DFT results

Q: What does HSE06 hybrid DFT give for an Al(C) center in 10H-SiC (#156) (site 1b at 1/3 2/3 0.18)?
A: The (+3/+2) thermodynamic transition level above the valence band edge is 0.11 eV, the (+2/+1) thermodynamic transition level above the valence band edge is 0.71 eV and the (+2/+1) thermodynamic transition level below the conduction band edge is 2.19 eV.

Task: estimate the r²SCAN+rVV10 with HSE06 band edges result for Sr on Ag's site in AgCuAl2Te4 (I-42m).
Answer: (+1/0) thermodynamic transition level above the valence band edge 1.47 eV and (+1/0) thermodynamic transition level below the conduction band edge 0.02 eV